{"compound": "Mo2RuTe4", "space_group": "P-1", "system": "(100) surface, 13.8 Å film", "method": "HSE06", "electron affinity [eV]": 4.2}
{"compound": "LaAg2Sn2", "space_group": "No. 129", "method": "r²SCAN", "formation energy [eV atom⁻¹]": -0.5}
{"compound": "(11-20) MgCd3STe3 surface", "space_group": "No. 156", "system": "6.7 Å thick", "method": "r²SCAN", "ionization potential [eV]": 5.7}
{"compound": "Sr2ZnPAs", "system": "film with its surfaces parallel to the (100) planes, around 14 Å in thickness, indices relative to the ordered structure's axes, outermost P exchanged for Sb", "method": "EV93", "density of electronic states g(E) within roughly 0.2 eV on either side of the Fermi level [states/eV per atom]": 0.261}
{"compound": "Ti2N2Se", "space_group": "No. 12", "method": "rVV10", "density of electronic states g(E) within roughly 0.4 eV on either side of the Fermi level [states/eV per atom]": 0.172}
{"compound": "cubic Cu3N", "system": "mercury dopant on a copper site (HgCu), substitution level 1/24", "method": "r²SCAN", "length of lattice vector a [Å]": 3.801, "average nearest-neighbor distance at the 2-coordinate dopant site [Å]": 2.663, "relative change in volume per atom [%]": 0.933}
{"compound": "Cs2KCdF6", "space_group": "No. 12", "system": "neutral potassium on the cesium site (KCs), relative to the pure elements, supercell of 30 atoms", "method": "LDA", "remark": "doubtful: it includes the strain energy of another functional's geometry", "E_f [eV]": 0.5}
{"compound": "NbW4S5Se5", "space_group": "Cm", "method": "rVV10", "formation energy [eV atom⁻¹]": -0.7}
{"compound": "Cu2ZnAlSe4", "space_group": "No. 121", "system": "tin dopant on an aluminum site (SnAl), substitution level 1/4", "method": "r²SCAN", "length of lattice vector a [Å]": 5.561, "cell parameter along the c axis [Å]": 11.36, "average nearest-neighbor distance at the 4-coordinate dopant site [Å]": 2.571, "relative change in volume per atom [%]": 1.664}
{"compound": "Be2Y2SiO7", "space_group": "P-421m", "system": "(100) surface, 7.3 Å film", "method": "r²SCAN", "ionization potential [eV]": 5.9}
{"compound": "Ba2ThAg2Se5", "space_group": "C2/m", "system": "(100) surface, 12.7 Å film", "method": "HSE03", "electron affinity [eV]": 3.0}
{"compound": "stannite Cu2CdSiTe4", "space_group": "No. 121", "system": "hafnium dopant on a cadmium site (HfCd), substitution level 1/4", "method": "r²SCAN", "length of lattice vector a [Å]": 6.163, "cell parameter along the c axis [Å]": 11.88, "average nearest-neighbor distance at the 4-coordinate dopant site [Å]": 2.749, "relative change in volume per atom [%]": 0.709}
{"compound": "Ti3Sn5O16", "space_group": "C2", "method": "TASK", "calculated band-gap energy [eV]": 4.1}
{"compound": "Ti6CuZn", "space_group": "No. 123", "system": "neutral titanium on the copper site (TiCu), 32-atom supercell", "method": "r²SCAN", "density of electronic states g(E) within roughly 0.4 eV on either side of the Fermi level [states/eV per atom]": 1.236}
{"compound": "NiCo3", "space_group": "Pm-3m", "method": "LDA", "density of electronic states g(E) within roughly 0.4 eV on either side of the Fermi level [states/eV per atom]": 1.181, "DOS spin polarization near EF [%]": -57.76, "maximum site-projected spin moment [μB]": 1.621}
{"compound": "MgCd2ZnS3Te", "space_group": "No. 6", "method": "LDA", "Debye temperature from elastic constants [K]": 218.6}
{"compound": "Ge5Si", "space_group": "P-6m2", "system": "Al substituting for Si, 1 in 8", "method": "r2SCAN+D3(BJ)", "calculated energy of the lowest unoccupied state relative to the highest occupied state [eV]": 0.000}
{"compound": "Ag2CdO4", "space_group": "No. 15", "system": "zinc dopant on a cadmium site (ZnCd), substitution level 1/4", "method": "HSE06", "calculated max. energy gap near EF [eV]": 2.211, "calculated energy of the lowest unoccupied state relative to the highest occupied state [eV]": 2.211}
{"compound": "AgAu3Hg4SeS3", "space_group": "No. 1", "method": "r²SCAN", "remark": "doubtful: it relaxed to a cell whose proportions differ from the given one's by over 8%", "CBM effective mass [m_0]": 0.26}
{"compound": "(110) TiRu2Pt2Al3 surface", "space_group": "No. 99", "system": "6.5 Å thick", "method": "r²SCAN", "surface energy [J/m^2]": 1.8}
{"compound": "Nb5W2Mo5", "space_group": "No. 12", "system": "neutral molybdenum vacancy (VMo) (next to 2 Mo and 6 Nb), relative to the pure elements, supercell of 36 atoms", "method": "HSE06", "remark": "doubtful: it includes the strain energy of another functional's geometry", "E_f [eV]": 3.9}
{"compound": "ZrNb2C3", "space_group": "Immm", "system": "(010) surface, 4.5 Å film", "method": "r²SCAN", "average nearest-neighbor distance ⟨dNN⟩ [Å]": 2.149, "film thickness measured between the outermost atomic centers [Å]": 2.401, "shortest nearest-neighbor distance [Å]": 2.097}
{"compound": "HfTiNiSi2", "space_group": "No. 119", "method": "r2SCAN+rVV10", "formation energy [eV atom⁻¹]": -0.5}
{"compound": "(010) Mn3Ru2CoAs3 surface", "space_group": "No. 38", "system": "5.5 Å thick", "method": "r²SCAN", "average nearest-neighbor distance ⟨dNN⟩ [Å]": 2.470, "film thickness measured between the outermost atomic centers [Å]": 4.125, "shortest nearest-neighbor distance [Å]": 2.409}
{"compound": "CaY3", "space_group": "No. 194", "method": "PBEsol", "formation energy [eV atom⁻¹]": 0.1}
{"compound": "MoSi2", "system": "(101) film, about 12 Å thick, with As for the outermost Si", "method": "WC", "density of electronic states g(E) within roughly 0.2 eV on either side of the Fermi level [states/eV per atom]": 0.222}
{"compound": "(11-20) MgCu2Se2 surface", "space_group": "No. 166", "system": "7.8 Å thick", "method": "optB86b-vdW", "electron affinity [eV]": 4.4}
{"compound": "(101) Zr4ZnGa surface", "space_group": "No. 124", "system": "4.1 Å thick", "method": "r²SCAN", "average nearest-neighbor distance ⟨dNN⟩ [Å]": 2.774, "film thickness measured between the outermost atomic centers [Å]": 2.578, "shortest nearest-neighbor distance [Å]": 2.670}
{"compound": "NpPt", "space_group": "Cmcm", "system": "(010) surface, 5.1 Å film", "method": "rMS-RPBEl", "workfunction [eV]": 2.8}
{"compound": "BeTlSbCl6", "space_group": "No. 143", "system": "nanosheet, 2-layer-thick film", "method": "LDA", "CBM effective mass [m_0]": 3.95}
{"compound": "(010) TaNb2Mo3 surface", "space_group": "No. 38", "system": "4.8 Å thick", "method": "r²SCAN", "density of electronic states g(E) within roughly 0.2 eV on either side of the Fermi level [states/eV per atom]": 0.834}
{"compound": "(100) Cu3Al5 surface", "space_group": "No. 12", "system": "9.2 Å thick", "method": "PBEsol", "surface energy [J/m^2]": 1.2}